DFT results

Calculations on YCu2O4 (I4_1/a) (biaxially strained by +3% in the (001) plane, cell otherwise fixed) with SevenNet-0 (machine-learned potential) yield an energy relative to the unstrained cell of 18.51 meV/atom and a mean in-plane stress, positive in tension of 8.335 GPa.
Calculations on BaNb2O6 (Pmma) (biaxially strained by -1.2% in the (001) plane) with PET-OMat-S (machine-learned potential) yield an energy relative to the unstrained cell of 4.058 meV/atom and a mean in-plane stress, positive in tension of -3.741 GPa.
Calculations on Ca2Au2AsSb (P3m1) (biaxially strained by +3% in the (0001) plane, cell otherwise fixed) with MACE-MPA-0 (machine-learned potential) yield an energy relative to the unstrained cell of 22.29 meV/atom and a mean in-plane stress, positive in tension of 4.505 GPa.
Calculations on Nb4ZnC2As (P-6m2) (biaxially strained by -1.5% in the (0001) plane) with MACE-MPA-0 (machine-learned potential) yield an energy relative to the unstrained cell of 5.359 meV/atom and a mean in-plane stress, positive in tension of -3.968 GPa.
With MACE-MPA-0 (machine-learned potential), we obtain for ErZrCo2 (Fm-3m) (biaxially strained by -3% in the (110) plane) an energy relative to the unstrained cell of 17.04 meV/atom and a mean in-plane stress, positive in tension of -5.599 GPa.
With PBEsol+D3(BJ), we obtain for MgHg5Te6 (P3m1) (uniaxially strained by +1% along [11-20]) an energy relative to the unstrained cell of 0.471 meV/atom and a uniaxial stress, positive in tension of 0.423 GPa.
With SevenNet-0 (machine-learned potential), we obtain for LaNiCuSi2 (P4/nmm) (biaxially strained by +0.5% in the (001) plane) an energy relative to the unstrained cell of 0.323 meV/atom and a mean in-plane stress, positive in tension of 0.623 GPa.
Calculations on HfZr2N (Cmc21) (-4.5% biaxial strain in the (010) plane, other dimensions held) with PET-OMat-S (machine-learned potential) yield an energy relative to the unstrained cell of 72.89 meV/atom and a mean in-plane stress, positive in tension of -16.07 GPa.
Calculations on GaAl5As6 (Pmm2) (biaxially strained by +2.4% in the (001) plane) with DFT (PBEsol) yield an energy relative to the unstrained cell of 8.373 meV/atom and a mean in-plane stress, positive in tension of 2.405 GPa.
With PET-MAD-S 1.6 (machine-learned potential), we obtain for LaNiAs2 (P4/nmm) (+2% biaxial strain in the (001) plane) an energy relative to the unstrained cell of 4.359 meV/atom and a mean in-plane stress, positive in tension of 1.678 GPa.
With SevenNet-l3i5 (machine-learned potential), we obtain for Mg3Au2Zn (Cmmm) (uniaxially strained by -3% along [010]) an energy relative to the unstrained cell of 1.905 meV/atom and a uniaxial stress, positive in tension of -1.177 GPa.
With PET-MAD-S 1.6 (machine-learned potential), we obtain for GaAlPAs (P3m1) (biaxially strained by +3% in the (0001) plane) an energy relative to the unstrained cell of 20.14 meV/atom and a mean in-plane stress, positive in tension of 4.737 GPa.
With DFT (LDA), we obtain for Ag2ClI (P3m1) (+0.5% uniaxial strain along [11-20]) an energy relative to the unstrained cell of -0.021 meV/atom and a uniaxial stress, positive in tension of 0.029 GPa.
Calculations on CsAs4N3O6 (P6/mmm) (+5.4% shear strain between [1-100] and [11-20]) with DFT (PBEsol) yield an energy relative to the unstrained cell of 5.905 meV/atom and a shear stress of 1.984 GPa.
Calculations on eta2-AlCu (C2/m) (biaxially strained by +1.5% in the (001) plane) with PET-OMat-S (machine-learned potential) yield an energy relative to the unstrained cell of 4.022 meV/atom and a mean in-plane stress, positive in tension of 2.992 GPa.
Calculations on A15 Mo3Al (Pm-3n) (+0.75% biaxial strain in the (111) plane) with DFT (r2SCAN) yield an energy relative to the unstrained cell of 2.013 meV/atom and a mean in-plane stress, positive in tension of 2.983 GPa.